Simulation summary

orthorhombic In2Ga2N3As (space group Pmm2), +3.6% biaxial strain in the (010) plane | MS2 | DOS near E_F (about ±0.2 eV) 0.143 states/eV per atom